First-principles data

According to PBEsol on HSE06 geometries, the Mg_In-F_i associate in bixbyite In2O3 (charge -1, spin 1/2, on the In site with 6 O at a mean 2.18 Å, about C1 symmetry, nucleus: F with 2 In at 2.13 to 2.16 Å and 1 O at 2.33 Å, part of the defect, 2.33 Å from the atom with the most spin) (remark: a lower, rearranged state exists; in a test radical the isotropic part was over 25% off the all-electron value) has an isotropic ¹⁹F hyperfine coupling a of 53.3 MHz and an axial ¹⁹F hyperfine coupling b (A∥ = a + 2b) of 138 MHz.